Computed values

DFT (r2SCAN) run on wurtzite GaN (space group P63mc), Cd on Ga's site next to a vacancy of N, charge 0, atom: N with 3 Ga at 1.90 to 1.91 Å and 1 Cd at 2.24 Å, 2.2 Å from the defect (remark: the vacancy's electrons may be shared out unevenly) finished: ground-state q_Bader(N) = -1.58 e, change in N Bader charge relative to the perfect crystal = 0.03 e
r2SCAN on r2SCAN+rVV10 geometries run on bare NiSi(010), in the setting Pnma, whose b is the shortest axis, N atom (bonded to 3 C, and to Si of the surface) of intact adsorbed NMe3, coverage 0.89 per nm² (remark: the thin slab distorts; the surface is metastable, as it has a lower form) finished: Bader atomic charge q(N) in the electronic ground state = -1.30 e, final-state Bader charge of N, including the core-hole charge = -1.21 e, change in adsorbate Bader electron population from the ground state to the core-hole state (overestimates electron transfer) = 0.31
r2SCAN on r2SCAN+rVV10 geometries run on β-Si3N4(0001) slab terminated by 6.0 NH2 and 6.0 NH per square nanometer of surface, N atom (in C4H12N2Sb; bonded to 2 C and Sb; one of 2 alike) of the adsorbed product of the step N-H* + Sb(NMe2)3 → N-Sb(NMe2)2* + HNMe2, areal coverage of 0.67 per square nanometer (remark: the product may have lower forms; less sure, as electrons probably drifted into a level that the hole pulls down) finished: final-state Bader charge of N, including the core-hole charge = -1.18 e, change in adsorbate Bader electron population from the ground state to the core-hole state (overestimates electron transfer) = 0.15
r2SCAN on r2SCAN+rVV10 geometries run on clean (-111)-oriented monoclinic HfO2 surface, N atom (in C4H12HfN2; bonded to 2 C and Hf, and to Hf of the surface) of the adsorbed product of the step Hf(NMe2)3* → Hf(NMe2)2* + NMe2* (earlier: Hf(NMe2)4 dissociates at its bond to NMe2), areal coverage of 0.76 per square nanometer (remark: the product may have lower forms) finished: Bader atomic charge q(N) in the electronic ground state = -1.32 e, final-state Bader charge of N, including the core-hole charge = -1.22 e, change in adsorbate Bader electron population from the ground state to the core-hole state (overestimates electron transfer) = 0.24
r2SCAN on r2SCAN+rVV10 geometries run on clean (100) surface of TiN, surface N atom (bonded to 5 Ti, and to Ti of the adsorbate; level with the adsorbate-free surface's top heavy atom) beside intact adsorbed TiF4, areal coverage of 0.86 per square nanometer finished: Bader atomic charge q(N) in the electronic ground state = -1.76 e, final-state Bader charge of N, including the core-hole charge = -1.49 e
DFT (r2SCAN) run on AlN (aluminum nitride), defect pair of a zirconium atom occupying an aluminum lattice site and a germanium atom occupying an aluminum lattice site, charge state 0 finished: net atomic charge from Bader analysis for one N atom 5.7 Å from the center of the defect = -2.40 e